| crystal | symmetry | theory | cell volume per atom [Å³/atom] |
|---|---|---|---|
| Li5AsO | C2/m | r²SCAN+rVV10 | 12.2 |